Computed values

cubic ordered In0.25Al0.75P (space group P-43m), chromium-for-indium substitution, chemically ordered alloy
functional: DFT (r2SCAN)
unpaired electron number in the q = +1 state: 2
unpaired electron number in the q = 0 state: 3
unpaired electron number in the q = -1 state: 4
unpaired electron number in the q = -2 state: 5
local magnetic moment on the Cr atom in charge state +1, within its PAW sphere: 2.33 Bohr magnetons
local magnetic moment on the Cr atom in charge state 0, within its PAW sphere: 2.77 Bohr magnetons

pristine Ru(0001), band of the rock of NH2 bonded to two Ru (one mode per cell) at the reacting site before the step NH2* → NH* + H* (earlier: NH2 is adsorbed alone), 1.0 nm² per periodic cell
functional: r2SCAN+rVV10
remark: such values missed their lab check in r2SCAN+rVV10
band position (harmonic approximation): 645 1/cm
harmonic frequency ω of the deuterated analog (D for H): 479 1/cm

gaseous Co(CO)2(NO)(CNMe), name: dicarbonyl(methyl isocyanide)(nitrosyl)cobalt
functional: binary-encounter-Bethe (BEB) theory on G0W0 levels//ωB97X-D3(BJ)
remark: not checked against measurements; spin-contaminated
total electron-impact ionization cross section at 8 eV: 0.0602 Å²
total electron-impact ionization cross section at 10 eV: 0.661 Å²
total electron-impact ionization cross section at 12 eV: 1.35 Å²
total electron-impact ionization cross section at 15 eV: 2.53 Å²
total electron-impact ionization cross section at 20 eV: 5.96 Å²
total electron-impact ionization cross section at 30 eV: 11.9 Å²

zinc oxide (ZnO), arsenic-for-oxygen substitution, total magnetic moment 0 μB for q = +5 and 1 μB for q = +4, metastable configuration at q = +5
functional: HISS
remark: it has rearranged away from the named sites; one charge is never the lowest (negative U); the same atoms are lower as another defect; an unsure charge correction; one vibration describes it poorly; from an extrapolated curve; such barriers missed their lab check, and real ones can be far lower
electron capture barrier E_b (classical, CCD, initial charge state q = +5): 0.04 eV
Marcus electron-capture barrier, q = +5: 0.03 eV
E_b (Marcus), hole capture, q = +4: 0.06 eV

hydroxylated monoclinic HfO2(001), with 7.6 bridging OH per nm², then modified (added HCl: 5.7 per nm²), recoil ejection of H2O from the surface, T = 0 K, supercell area 1.06 nm², outward normal recoil of the whole H2O species, with its O atom 1.14 Å deeper than the topmost atom and 1 O–Hf bond to the surface
functional: r2SCAN+rVV10 on r2SCAN geometries
remark: not checked against measurements
frozen-fragment dissociation energy for loss of neutral H2O: 2.18 eV

the gas-phase ion-pair formation e⁻ + HfF2(NMe2) → HfF2⁻ + NMe2⁺ (rearranged) + e⁻
functional: PBE0-D3(BJ)//ωB97X-D3(BJ)
remark: not checked against measurements
thermochemical threshold at 0 K: 9.00 eV

a-InZnO (In:Zn = 1:3), O atom (bonded to 1 In and 3 Zn; 3.51 Å from the defect) at an O vacancy (charge +2; the missing O was bonded to 4 Zn; nearest metals Zn at 1.9 Å, Zn at 2.1 Å, Zn at 2.4 Å, Zn at 2.9 Å and Zn at 2.9 Å)
functional: HSE06 on r2SCAN geometries
remark: such values missed their lab check; a learned potential made the glass
¹⁷O quadrupole coupling constant (C_Q): -2.61 MHz

a Si dangling bond (backed by two Si and one Ge) with added Cl near the interface of HfO2/SiO2 on Si0.5Ge0.5(001) strained to Si, 0.6 Å into the Si0.5Ge0.5 from interface 1, the upper (001) face of Si0.5Ge0.5 against SiO2
functional: hybrid DFT (HSE06)
remark: one site in one model
net spin magnetic moment in charge state 0: 0.00 Bohr magnetons
d_min of the Cl atom (bond to Si, q = 0): 2.069 Å
IAO charge on the chlorine atom (q = 0): -0.28 e

aluminum nitride (AlN), lithium-for-aluminum substitution paired with a vacant nitrogen site, charge -2, spin 1/2, about Cs symmetry, nucleus: Al with 3 N at 1.90 to 1.92 Å, with the most spin
functional: hybrid DFT (HSE06)
remark: the isotropic part lacks core polarization
smallest-magnitude principal value of the ²⁷Al hyperfine tensor: 438 MHz
principal ²⁷Al hyperfine coupling of second-largest magnitude: 439 MHz
largest-magnitude principal value of the ²⁷Al hyperfine tensor: 513 MHz

single rhodium atom substituted into the tantalum lattice 2.2 Å beneath the (110) face
functional: rev-vdW-DF2
remark: this method missed its lab check on pure metals
ΔE_sub (Rh from Rh(s), Ta to Ta(s)): -0.89 eV
seg. energy (ref. like site at depth 4.6 Å, negative favors this site): 0.48 eV

alpha-quartz silica, nitrogen-for-oxygen substitution paired with interstitial lithium, spin magnetic moments of 1 and 0 μB in charge states +1 and 0, respectively
functional: DD-r2SCAN
offset ΔQ of the potential energy curve minima for charge states +1 and 0: 1.94 amu^½ Å
max. atomic displacement, +1/0: 0.22 Å

θ_O = 0.5 ML on Mo(110), threefold hollow sites, (2×1), band of the in-plane vibration of H bonded to three Mo (mixed with the up-and-down vibration of H bonded to three Mo; the higher in wavenumber of 2 such; one mode per cell) at the reacting site after the step N2H4 → NHNH2* + H* (N2H4 dissociates at a bond to H), 1.1 nm² per periodic cell
functional: rev-vdW-DF2
remark: such values missed their lab check in r2SCAN+rVV10; the product may have lower forms
band position (harmonic approximation): 898 1/cm